* SiCl₄ on dehydrated amorphous SiO₂ with strained, exposed Si and 1.4 free OH/nm², coverage 0.69 per nm², reacted: split into SiCl3 (on O) and Cl (on Si), 1 Si-Cl bond opened: ωB97M-V//r²SCAN+rVV10 (remark: the same calculation in r2SCAN+rVV10 missed its lab check; one small patch, and a learned potential made the glass; the surface is metastable, as it has a lower form; other products may be lower) reactive adsorption energy relative to the gas-phase molecule (negative = exothermic) -3.32 eV